First-principles data

At the r2SCAN+U level, Na2CrH2F8 (space group C2/m) shows an effective density of valence states at 300 K of 1e+21 per cm³, a distance to the next valence band of its spin of 0.01 eV and a distance to the valence top of the other spin of 1.48 eV.

According to r2SCAN, Ca5Rh2Ag (space group I4/mcm) has a resistivity times mean free path along worst axis of 33.9 ×10⁻¹⁶ Ω m².

At the r2SCAN level, monoclinic SrTi(PO4)2 (space group No. 15) shows a computed band gap of 3.22 eV. In the lab, SrTi(PO4)2 (phase not stated) shows an optical gap of 3.6 eV (UV absorption edge, UV-Vis absorption).

At the r2SCAN level, SrCaPtZn (space group Amm2) shows an interband ε2 (3 eV) of 6.2 and an interband ε2 (5 eV) of 3.2.

According to r2SCAN shifted to the HSE06 gap, trigonal Tl3BiPa2O9 (space group No. 164) has a refractive index at long wavelengths of 2.41, an electronic permittivity of 5.80, a refractive index at 589 nm of 2.71, a birefringence at long wavelengths of 0.009, a birefringence at 589 nm of 0.040 and an onset of direct absorption at 1 per μm of 2.12 eV.

At the r2SCAN+rVV10 level, triclinic C20H24N2O6 (space group No. 2) shows an electron effective mass of 1.70 m_e.

At the r2SCAN+U level, tetragonal NiPtO4 (space group No. 109) shows a permittivity at 633 nm (ε1) of 0.76 and a permittivity at 633 nm (ε2) of 5.3.

According to r2SCAN, hexagonal CaYPd8B2 (space group No. 191) has a mean Bader basin volume (Ca) of 12.6 Å³, a mean Bader basin volume (Y) of 17.0 Å³, a mean Bader basin volume (Pd) of 18.3 Å³ and a mean Bader basin volume (B) of 7.1 Å³.

At the r2SCAN+U level, MnNb2O6 (space group Pbcn) shows a largest spin moment within a sphere of 4.21 μB and a best other order less best altermagnet of -1.0 meV per magnetic atom.

According to r2SCAN, triclinic NpP2IO8 (space group No. 2) has a nearest neighbours (P–O) of 1.52 Å, a nearest neighbours (Np–O) of 2.12 Å and a nearest neighbours (I–O) of 2.14 Å.

At the r2SCAN level, orthorhombic Ca4NiCu3 (space group No. 25) shows a shear modulus of 21.8 GPa, a Young's modulus of 55.7 GPa, a Poisson ratio of 0.28, a density of 3.69 g/cm³, a hydrostatic bulk modulus of 41.4 GPa and a universal anisotropy index of 0.26.

At the r2SCAN level, orthorhombic Nd4GeO8 (space group No. 62) shows an electrons per atom (filled shells, Nd 5d) of 1.2, a band centre from the valence band top (filled shells, Nd 5d) of -2.16 eV, an electrons per atom (filled shells, Ge 4s) of 0.6, a band centre from the valence band top (filled shells, Ge 4s) of -6.90 eV, an electrons per atom (filled shells, Ge 4p) of 1.0 and a band centre from the valence band top (filled shells, Ge 4p) of -4.10 eV.

According to r2SCAN, tetragonal HfNi9Si2 (space group No. 123) has an elastic constant (C11) of 316 GPa, an elastic constant (C12) of 172 GPa, an elastic constant (C13) of 181 GPa, an elastic constant (C33) of 308 GPa, an elastic constant (C44) of 138 GPa and an elastic constant (C66) of 125 GPa.

According to r2SCAN, K2Zn2Mo3O12 (space group P21/c) has a volume of 16.1 Å³/atom.

According to r2SCAN, Sr3Zn3Ga (space group C2/m) has a formation energy of -0.29 eV/atom.

According to r2SCAN+rVV10, trigonal CsNaSnI6 (space group No. 149) has a quadrupole coupling size (I) of 1001 MHz and a highest NQR line (I) of 299 MHz.

According to r2SCAN, LiLuCu2As2 (space group P-3m1) has a permittivity at 633 nm (ε1) of 10 and a permittivity at 633 nm (ε2) of 18.

According to r2SCAN, orthorhombic Pd8GaSn2 (space group No. 71) has a resistivity times mean free path along worst axis of 16.8 ×10⁻¹⁶ Ω m².

At the r2SCAN+U level, Cr3(PO4)2 (space group P-1) shows an elastic constant (C24) of 10.5 GPa, an elastic constant (C25) of 14.4 GPa, an elastic constant (C26) of -44.4 GPa, an elastic constant (C34) of 41.1 GPa, an elastic constant (C35) of 27.1 GPa and an elastic constant (C36) of -9.9 GPa.

According to r2SCAN, La2Pt4GaGe3 (space group P-4m2) has a states at the Fermi level per eV per atom of its element (La 5d) of 0.71, a states at the Fermi level per eV per atom of its element (La 4f) of 0.081, a states at the Fermi level per eV per atom of its element (Pt 5d) of 0.32, a states at the Fermi level per eV per atom of its element (Ga 4s) of 0.033, a states at the Fermi level per eV per atom of its element (Ga 4p) of 0.46 and a states at the Fermi level per eV per atom of its element (Ge 4s) of 0.028.

At the r2SCAN+rVV10 shifted to the HSE06 gap level, orthorhombic KLi2VS4 (space group No. 40) shows a refractive index at 589 nm (along a) of 2.34, a refractive index at 589 nm (along b) of 2.36 and a refractive index at 589 nm (along c) of 2.41.

According to r2SCAN, Ca4Ni2Zn3 (space group C2/m) has a bulk modulus of 41 GPa.

According to r2SCAN+rVV10, tetragonal PrAuBi2 (space group No. 129) has an electrons per atom (filled shells, Pr 5d) of 2.3, a band centre from the Fermi level (filled shells, Pr 5d) of -2.57 eV, an electrons per atom (filled shells, Au 5d) of 9.7, a band centre from the Fermi level (filled shells, Au 5d) of -4.73 eV, an electrons per atom (filled shells, Bi 6s) of 1.8 and a band centre from the Fermi level (filled shells, Bi 6s) of -11.11 eV.

According to r2SCAN+U, tetragonal Cs2BaNpF8 (space group No. 119) has a magnetic moment of 0.25 μB/atom.

At the r2SCAN level, monoclinic Ca3MgCu (space group No. 11) shows a reflectance (450 nm) of 66 %, a reflectance (550 nm) of 76 %, a reflectance (633 nm) of 78 % and a reflectance (650 nm) of 79 %.

At the r2SCAN+rVV10 level, monoclinic HfTeSe4 (space group No. 10) shows a bulk modulus of 32 GPa.

At the r2SCAN level, hexagonal Fe2Al5 (space group No. 194) shows a shear modulus of 89.2 GPa, a Young's modulus of 214 GPa, a Poisson ratio of 0.20, a density of 4.20 g/cm³, a hydrostatic bulk modulus of 119 GPa and a universal anisotropy index of 0.04. As measured, Fe2Al5 (orthorhombic, Cmcm) has a density of 4.11 g/cm³.

At the r2SCAN+U level, tetragonal BaPr2CuO5 (space group No. 127) shows a volume of 14.9 Å³/atom.

At the r2SCAN level, TaNi4 (space group I4/m) shows a cohesive energy with spin-orbit coupling of 5.38 eV/atom.

According to r2SCAN, Au3InSn2 (space group I4/mmm) has an absorption of a small sphere in water (400 to 700 nm) of 6.3 μm²/μm³ and an absorption of a small sphere in water (700 to 1350 nm) of 1.8 μm²/μm³.

According to r2SCAN, orthorhombic Cs3OsH7 (space group No. 42) has a nearest neighbours (Os–H) of 1.66 Å and a nearest neighbours (Cs–H) of 2.88 Å.

At the r2SCAN level, monoclinic Y2Ag7Al3 (space group No. 10) shows a reflectance (450 nm) of 42 %, a reflectance (550 nm) of 48 %, a reflectance (633 nm) of 61 % and a reflectance (650 nm) of 62 %.